Computed values

Crystal; Space group; Case; Functional; Remark; Result
Pb3Be3S2Se4; Cm; +0.75% [010] uniaxial strain; HSE06; doubtful: the k-mesh, or the interpolation on it, may be too coarse; "reflectance at 589 nm 27.07 %; refractive index at 589 nm 3.163; extinction coefficient at 589 nm 0.125"
CrMn3Ni2; Amm2; +1.6% biaxial strain in the (001) plane; PBEsol; -; "reflectance at 589 nm 72.28 %; refractive index at 589 nm 3.794; extinction coefficient at 589 nm 5.636; refractive index at 193 nm 0.934; extinction coefficient at 193 nm 2.134"
BaSrCo4P8; P4/mmm; (001) biaxial strain, ε_∥ = +3%, ε_⊥ = 0; r2SCAN; -; "reflectance at 589 nm 45.86 %; refractive index at 589 nm 2.856; extinction coefficient at 589 nm 2.497; refractive index at 193 nm 2.017; extinction coefficient at 193 nm 1.709"
filled beta-cristobalite-type CsTaN2; -; -; HSE06+BSE; -; "reflectance at 589 nm 23.74 %; refractive index at 589 nm 2.900"
W5Mo7; P2/m; (001) biaxial strain, ε_∥ = +2%, ε_⊥ = 0; PBEsol; -; "reflectance at 589 nm 59.64 %; extinction coefficient at 589 nm 3.819; refractive index at 193 nm 0.829; extinction coefficient at 193 nm 3.132"
Pb2Cd3SnTe6; P3m1; -; r2SCAN; -; "reflectance at 589 nm 55.76 %; refractive index at 589 nm 5.181; refractive index at 193 nm 1.435; extinction coefficient at 193 nm 1.619"
Cu5AgP; P4/mmm; [110], [001] shear strain component = +6.75%; SOGGA; -; "reflectance at 589 nm 60.15 %; refractive index at 589 nm 2.166; extinction coefficient at 589 nm 3.423; refractive index at 193 nm 1.305; extinction coefficient at 193 nm 1.651"
Mg2Y3; P4/mmm; under 3 GPa; revTPSS; -; "reflectance at 589 nm 55.23 %; refractive index at 589 nm 2.796; extinction coefficient at 589 nm 3.252; extinction coefficient at 193 nm 2.012"
PtCo3Al4; P4/mmm; +1.5% [110] uniaxial strain; WC; -; "reflectance at 589 nm 47.31 %; refractive index at 589 nm 2.650; extinction coefficient at 589 nm 2.607; refractive index at 193 nm 2.159; extinction coefficient at 193 nm 2.339"
Zr3Pt3Al2Ga; Amm2; -; PBEsol; -; "reflectance at 589 nm 57.95 %; refractive index at 589 nm 3.642; extinction coefficient at 589 nm 3.619; refractive index at 193 nm 1.572; extinction coefficient at 193 nm 2.201"
TaRu; P4/mmm; +1% biaxial strain in the (100) plane, other dimensions held; PBEsol; -; "reflectance at 589 nm 51.15 %; refractive index at 589 nm 4.056; extinction coefficient at 589 nm 2.766; refractive index at 193 nm 1.144; extinction coefficient at 193 nm 2.852"
AlAs2GaN4; I-4; in the AlIn2GaN4 lattice; PBEsol; -; "reflectance at 589 nm 32.51 %; refractive index at 589 nm 2.454; extinction coefficient at 589 nm 1.617; refractive index at 193 nm 2.057; extinction coefficient at 193 nm 2.108"
CeTeF; P4/nmm; -; PBEsol; -; "reflectance at 589 nm 28.94 %; refractive index at 589 nm 2.997; extinction coefficient at 589 nm 0.946; refractive index at 193 nm 1.434; extinction coefficient at 193 nm 1.774"
MnLa2C2; I4/mmm; -; PBEsol; -; "reflectance at 589 nm 42.18 %; refractive index at 589 nm 3.046; extinction coefficient at 589 nm 2.168; refractive index at 193 nm 1.850; extinction coefficient at 193 nm 1.544"
W2Si; P-31m; biaxially strained by +2% in the (0001) plane; TASK; -; "reflectance at 589 nm 47.53 %; refractive index at 589 nm 4.093; extinction coefficient at 589 nm 2.294; refractive index at 193 nm 1.629; extinction coefficient at 193 nm 2.726"
B2 TiRu; Pm-3m; [110], [001] shear strain component = +2.25%; r2SCAN; -; "reflectance at 589 nm 59.53 %; refractive index at 589 nm 5.681; extinction coefficient at 589 nm 3.393; refractive index at 193 nm 0.844; extinction coefficient at 193 nm 2.864"
Ag5Al2; I4/mmm; under 2.5 GPa; r2SCAN; -; "reflectance at 589 nm 66.95 %; refractive index at 589 nm 1.718; extinction coefficient at 589 nm 3.662; refractive index at 193 nm 1.000; extinction coefficient at 193 nm 1.304"
Ti4N5; I4/m; -; MVS; -; "reflectance at 589 nm 38.60 %; refractive index at 589 nm 3.635; extinction coefficient at 589 nm 1.482; refractive index at 193 nm 2.167; extinction coefficient at 193 nm 1.921"
Ba4PbSeI2; P2/m; -; PBEsol; -; "reflectance at 589 nm 23.14 %; refractive index at 589 nm 2.377; extinction coefficient at 589 nm 0.983; refractive index at 193 nm 1.549; extinction coefficient at 193 nm 1.530"
Al2B5N4As3; Imm2; -; PBEsol; -; "reflectance at 589 nm 35.34 %; refractive index at 589 nm 2.300; extinction coefficient at 589 nm 1.827; refractive index at 193 nm 2.025; extinction coefficient at 193 nm 1.835"
zincblende CoN; -; -; r2SCAN; -; "reflectance at 589 nm 67.55 %; extinction coefficient at 589 nm 4.252; refractive index at 193 nm 1.253"
Hf2MoS6; R-3; under 2 GPa; r2SCAN+D3(BJ); -; "reflectance at 589 nm 37.59 %; refractive index at 589 nm 3.731; refractive index at 193 nm 2.239; extinction coefficient at 193 nm 1.662"
Nb2MoGe2Si4; C2; under 6 GPa; LAK; -; "reflectance at 589 nm 51.44 %; refractive index at 589 nm 4.942; extinction coefficient at 589 nm 2.323; refractive index at 193 nm 2.342; extinction coefficient at 193 nm 3.461"
Nb3W4Mo; P4/mmm; -1% [110] uniaxial strain; r2SCAN; -; "reflectance at 589 nm 57.02 %; refractive index at 589 nm 3.294; extinction coefficient at 589 nm 3.495; refractive index at 193 nm 1.068; extinction coefficient at 193 nm 3.362"